| Formula | Symmetry | Theory | Wavenumber of the highest-lying longitudinal polar phonon [cm⁻¹] |
|---|---|---|---|
| tetragonal GaZn₂AgTe₄ | I4̄2m | r2SCAN and r2SCAN+rVV10 | 220 |
| Rb3BiO3 | P213 | DFT-r2SCAN | 609 |
| tetragonal VTaSr₂O₆ | I4/m | r2SCAN+U and HSE06 | 779 |
| Ba3Al2S6 | C2/c | r2SCAN and r2SCAN+rVV10 | 521 |
| orthorhombic NaIO₃ | Pnma | DFT-r2SCAN | 831 |
| orthorhombic Cu₃SrO₄ | Cmmm | r2SCAN and HSE06 | 679 |
| triclinic BaGeB₂Se₆ | P1 | DFT-r2SCAN | 628 |
| triclinic CoP₂F₁₂ | P1̄ | r2SCAN+U+rVV10 and HSE06 | 982 |
| γ-GaSe | - | r2SCAN and r2SCAN+rVV10 | 309 |
| CaTi(BO3)2 | R-3 | DFT-r2SCAN | 1398 |
| rhombohedral CrSc₃S₆ | R3̄ | r2SCAN and HSE06 | 409 |
| Ca2Si | Fm-3m | DFT-r2SCAN | 292 |
| tetragonal CdP₂ | - | DFT-r2SCAN | 468 |
| orthorhombic BeGeAsP | I2₁2₁2₁ | DFT-r2SCAN | 581 |
| BiNiCrO5 | P-1 | r2SCAN+U and HSE06 | 906 |
| LuAsO4 | I41/amd | DFT-r2SCAN | 941 |
| monoclinic CdAg₂SiTeS₃ | Cm | DFT-r2SCAN | 523 |
| CaAl2Si6O16 | P1 | DFT-r2SCAN | 1261 |
| orthorhombic NiNa₂O₂ | Cmc2₁ | r2SCAN+U | 678 |
| rhombohedral CaSrSeS | R3m | r2SCAN and r2SCAN+rVV10 | 300 |
| orthorhombic Ca₂BiO₆As | Cmc2₁ | DFT-r2SCAN | 854 |
| weberite-type Ca₂Sb₂O₇ | - | DFT-r2SCAN | 809 |
| BaSr3Si2 | Pmc21 | DFT-r2SCAN | 245 |
| monoclinic LaB₃O₆ | C2/c | DFT-r2SCAN | 1551 |
| triclinic NbLiCs₂S₄ | P1̄ | r2SCAN and r2SCAN+rVV10 | 486 |
| hexagonal CuLa₃SiS₇ | P6₃ | DFT-r2SCAN | 560 |
| orthorhombic Er₂SrO₄ | Pnma | DFT-r2SCAN | 629 |
| chalcopyrite CdSiSb₂ | - | r2SCAN and r2SCAN+rVV10 | 341 |
| CsCa(NO2)3 | R3 | DFT-r2SCAN | 1384 |
| monoclinic MgH₂Se₂O₆ | P2₁/c | DFT-r2SCAN | 3043 |
| triclinic TaMnMg₂O₆ | P1 | r2SCAN+U and HSE06 | 806 |
| hexagonal Mo₃Ca₂O₈ | P6₃mc | r2SCAN+U and HSE06 | 671 |